Simulation summary

Task: estimate the HISS result for LaSeO3Cl (P21/m).
Answer: calculated bandgap 7.2 eV

Q: What does DFT (r2SCAN) give for ZrCo2P2 (P-3m1) (+1% uniaxial strain along [11-20]) (remark: without LO-TO splitting)?
A: The maximum zone-center phonon frequency (no LO-TO splitting) is 403 1/cm.

Q: What does HISS give for CaAu2Si2 (I4/mmm)?
A: The calculated bandgap is 0.0 eV.

Task: estimate the r2SCAN+rVV10 result for GaCl2I (C2/m) (at 4.5 GPa).
Answer: V/N 27 Å³ per atom